Computed values

According to r²SCAN+rVV10, tetragonal CsLiSiP2 (I-4m2) has a ΔE_f of -0.55 eV atom⁻¹.
According to r²SCAN, tetragonal RbFeBr3 (I4/mmm) has a ΔE_f of -1.21 eV atom⁻¹.